RPBE//rev-vdW-DF2 predicts that the reaction of adsorbed H₂O₂ with adsorbed Cl to give adsorbed OOH and adsorbed HCl on Rh(111) pre-covered with 6.0 Cl atoms per nm² (1.01 nm² of surface per periodic cell) (remark: not checked against measurements; an adsorbed state may be short-lived) has a Δ_rE for separately adsorbed species of 0.96 eV.